| Formula | Space group | Functional | Result |
|---|---|---|---|
| CaN2F2 | C2/m | r2SCAN+rVV10 | zz component of the Ca electric-field-gradient tensor in its principal axis system 5.15 ×10²¹ V/m²; EFG asymmetry parameter η at the Ca site 0.01; magnitude of CQ(Ca) 5.08 MHz; highest pure quadrupole resonance frequency of calcium 1.09 MHz; zz component of the N electric-field-gradient tensor in its principal axis system -11.5 ×10²¹ V/m²; EFG asymmetry parameter η at the N site 0.02 |
| MgNb2O6 | C2/m | DFT-r2SCAN | zz component of the Mg electric-field-gradient tensor in its principal axis system -3.02 ×10²¹ V/m²; EFG asymmetry parameter η at the Mg site 0.60; magnitude of CQ(Mg) 14.5 MHz; highest pure quadrupole resonance frequency of magnesium 4.11 MHz; zz component of the Nb electric-field-gradient tensor in its principal axis system 7.22 ×10²¹ V/m²; EFG asymmetry parameter η at the Nb site 0.59 |
| manganese carbonate | Pnma | r2SCAN+U | zz component of the Mn electric-field-gradient tensor in its principal axis system 2.18 ×10²¹ V/m²; EFG asymmetry parameter η at the Mn site 0.37; magnitude of CQ(Mn) 17.4 MHz; highest pure quadrupole resonance frequency of manganese 5.08 MHz; zz component of the C electric-field-gradient tensor in its principal axis system 3.07 ×10²¹ V/m²; EFG asymmetry parameter η at the C site 0.04 |
| CdTcO₄I | C2/m | DFT-r2SCAN | zz component of the I electric-field-gradient tensor in its principal axis system -36.7 ×10²¹ V/m²; EFG asymmetry parameter η at the I site 0.36; magnitude of CQ(I) 611 MHz; highest pure quadrupole resonance frequency of iodine 179 MHz |